Simulation summary

PET-OMat-S (machine-learned potential) predicts that TiTa3NbC5 (space group Imm2) has a G_Hill of 175.3 GPa, an E_Hill of 440.1 GPa, a Poisson's ratio (Voigt–Reuss–Hill average) of 0.255, a longitudinal wave velocity of the polycrystalline aggregate of 6.919 km s⁻¹, a v_t (polycrystal) of 3.967 km s⁻¹ and an elastic-constant Debye temperature T_D of 588.4 K.